Computed values

PBEsol ΔSCF on r2SCAN+rVV10 geometries run on clean α-Al₂O₃(0001) surface, surface Al atom (bonded to 3 O, and to F of the adsorbate; 0.5 Å above the adsorbate-free surface's top heavy atom) beside reacted MoF6 (split into F4Mo (on Al and O) and 2 × F (on Al)), areal coverage of 0.73 per square nanometer (remark: its lab check passed, but had no case like this; its calibration, in a metal, may not carry over; other products may be lower) finished: core-level Al 2p3/2 binding energy (from the vacuum level of the adsorbate-free surface, calibrated to one measured line) = 78.31 eV